When aluminum diffusion along the CSL heterointerface of Cu(111) and W(110) (10:8 coincidence cell, rotation angle 5.3°, W strained by -0.3% and -2.3%) is calculated with PBEsol (remark: the same calculation in r2SCAN missed its lab check; an idealized interface), the energy of substitutional Al relative to the lowest-energy Al configuration there is 0.00 eV and the excess energy of the Al_Cu–V_Cu defect complex over the most favorable Al state there is 0.92 eV.